{"compound": "BiTaSe2", "space_group": "P-6m2, no. 187", "method": "r²SCAN+rVV10, for the best-conducting or the mean polarisation", "lowest plasmon energy ħω_p (highest-conductivity or averaged polarization) [eV]": 19.60}
{"compound": "Na6O2(O2)", "space_group": "Immm, no. 71", "method": "r²SCAN+rVV10", "calculated smallest valence-to-conduction band separation at the same k-point [eV]": 2.49}
{"compound": "YbRhIn5", "space_group": "P4/mmm, no. 123", "method": "DFT-r2SCAN", "net magnetization [μB per atom]": 0.00}
{"compound": "Tl2S", "space_group": "P31m, no. 157", "method": "r²SCAN+rVV10", "net magnetization [μB per atom]": 0.00}
{"compound": "Na2PtBr4", "space_group": "I4/m", "method": "DFT-HSE06", "calculated smallest valence-to-conduction band separation at the same k-point [eV]": 2.99}
{"compound": "CaInBrCl2", "space_group": "Cmcm", "method": "r²SCAN+rVV10", "calculated Kane energy parameter of the lowest vertical band-to-band transition [eV]": 2.88}
{"compound": "CuTeCl", "space_group": "Cmcm, no. 63", "method": "DFT-r2SCAN", "formation energy per atom [eV atom⁻¹]": -0.36}
{"compound": "TaH2", "space_group": "Fm-3m", "method": "isotropic Eliashberg theory in PBEsol", "superconducting critical temperature T_c from the isotropic Eliashberg equations [K]": 4.6}
{"compound": "PdZr2Se4", "space_group": "Pm, no. 6", "method": "DFT-r2SCAN", "effective electron mass m_n* in the direction of lowest mass [m0]": 0.31, "maximum directional electron effective mass [m0]": 1.13, "DOS effective mass of electrons m_de [m0]": 0.52, "energy of the next band above the CBM at the same k-point, relative to the CBM [eV]": 0.31, "minimum CB to CB+1 separation ΔE_min around the CBM [eV]": 0.24, "hole effective mass in the lightest direction [m0]": 0.31}
{"compound": "KSnAs", "space_group": "P6_3mc, no. 186", "method": "r²SCAN+rVV10", "calculated Kane energy parameter of the lowest vertical band-to-band transition [eV]": 2.28, "calculated absorption onset relative to the band gap [eV]": 0.44}
{"compound": "Hg3Sb2OF6", "space_group": "C2, no. 5", "method": "r²SCAN with independent particles and HSE06's gap, at 589 nm", "birefringence at 589 nm (if below the direct band gap)": 0.715, "refractive index n at 589 nm (below the direct band gap)": 2.06}
{"compound": "Hg(NH2)Cl", "space_group": "Pmma, no. 51", "method": "r²SCAN+D3", "formation energy per atom [eV atom⁻¹]": -0.45}
{"compound": "KCuThSe3", "space_group": "Cmcm, no. 63", "system": "gap: HSE06, wavelength: 589, thickness: 500", "method": "DFT-r2SCAN", "calculated Kane energy parameter of the lowest vertical band-to-band transition [eV]": 0.03}
{"compound": "antiperovskite Ni3ZnC", "method": "DFT-r2SCAN", "mean atomic volume [Å^3/atom]": 10.4}
{"compound": "Li2CoO3", "space_group": "C2/m, no. 12", "method": "DFT-HSE06", "net magnetization [μB per atom]": 0.00}
{"compound": "Ca2ZnSi3", "space_group": "Imm2, no. 44", "method": "anisotropic Eliashberg theory in PBEsol", "T_c (aniso. Eliashberg) [K]": 0.5}
{"compound": "LiYRuH6", "space_group": "F-43m", "method": "DD-r²SCANH with spin-orbit coupling", "minimum direct energy gap less the fundamental gap with the dielectric-dependent hybrid DD-r²SCANH [eV]": 0.07}
{"compound": "CaPb2O3", "space_group": "I4/mmm, no. 139", "method": "DFT-HSE06", "calculated smallest valence-to-conduction band separation at the same k-point [eV]": 2.09}
{"compound": "CsHgScSe3", "space_group": "Cmcm, no. 63", "method": "r²SCAN with spin-orbit coupling", "electronic band gap E_g at the r²SCAN+SOC level [eV]": 1.70}
{"compound": "Rb2LiPO4", "space_group": "Cmc2_1, no. 36", "method": "DFT-r2SCAN", "calculated bandgap energy [eV]": 5.36}
{"compound": "BP", "space_group": "R3m, no. 160", "method": "PBE0", "formation energy per atom [eV atom⁻¹]": -0.49, "lab value": "BP (phase not stated): formation enthalpy = -27.6 kcal/mol (298 K, crystalline, fluorine bomb calorimetry)"}
{"compound": "ZrTe5", "space_group": "Cmcm, no. 63", "method": "r²SCAN+rVV10", "calculated density [g cm⁻³]": 5.95, "energy relative to competing phases [meV per atom]": -19, "E_coh [eV atom⁻¹]": 3.66, "density of states at the Fermi level [per eV per atom]": 0.03, "lab value": "density = 6.079 g/cm³ (298 K, pycnometry)"}
{"compound": "Mo2AsPTe2", "space_group": "P6_3mc, no. 186", "system": "no spin", "method": "r²SCAN+D4", "formation energy per atom [eV atom⁻¹]": -0.36}
{"compound": "AlIrS", "space_group": "P2_13, no. 198", "method": "DFT-HSE06", "calculated bandgap energy [eV]": 0.00}
{"compound": "NaPt2Se3", "space_group": "P6_3mc, no. 186", "method": "DFT-HSE06", "calculated smallest valence-to-conduction band separation at the same k-point [eV]": 1.75, "calculated density [g cm⁻³]": 7.76, "energy relative to competing phases [meV per atom]": -36}
{"compound": "Lu5PtTe4", "space_group": "I4/m, no. 87", "method": "r²SCAN+rVV10, for the best-conducting or the mean polarisation", "lowest plasmon energy ħω_p (highest-conductivity or averaged polarization) [eV]": 16.03}
{"compound": "AgMgF3", "space_group": "R-3", "method": "r²SCAN with spin-orbit coupling", "VB-edge spin splitting Δ_v from r2SCAN [meV]": 0.000, "Rashba parameter at the VBM (r2SCAN) [eV Å]": 0.00, "r2SCAN spin splitting at the conduction band minimum [meV]": 0.000, "CBM Rashba splitting parameter calculated with r²SCAN [eV Å]": 0.00, "valley splitting Δ_v of the valence band edge at the r²SCAN level [meV]": 0.000}
{"compound": "CrB-type YGe", "space_group": "Cmcm, no. 63", "method": "DFT-PBEsol", "ρ_ph(300 K) along the most conductive axis [μΩ·cm]": 12.46, "resistivity anisotropy ρ_max/ρ_min": 6.54, "phonon contribution to the electrical resistivity at 77 K (Ziman formula) [μΩ·cm]": 3.77, "phonon-limited TCR at 300 K [% per K]": 0.36, "Drude relaxation time at 300 K [fs]": 13.7, "plasma frequency (PBEsol) [eV]": 3.77}
{"compound": "LiPt3Zn2H", "space_group": "P4/mmm, no. 123", "method": "DFT-r2SCAN", "net magnetization [μB per atom]": 0.00}
{"compound": "I-Cu2WSe4", "method": "HSE06+D3", "calculated smallest valence-to-conduction band separation at the same k-point [eV]": 2.10, "calculated density [g cm⁻³]": 6.68, "energy relative to competing phases [meV per atom]": 91}
{"compound": "TlNbI6", "space_group": "R-3, no. 148", "method": "derived from perturbation theory for the dielectric response (r²SCAN)", "largest principal refractive index": 3.32, "largest principal Born effective charge of Nb [e]": 10.20}
{"compound": "CuZr2S4", "space_group": "Fd-3m, no. 227", "method": "PBEsol, quasi-harmonic to first order", "mean linear CTE (300–1000 K, PBEsol) [ppm/K]": 8.8, "orientationally averaged linear TEC α at T = 300 K (GGA-PBEsol) [ppm/K]": 7.9, "PBEsol Grüneisen parameter γ at 300 K": 1.22, "thermal pressure coefficient αK_T at 300 K (PBEsol) [MPa/K]": 2.36}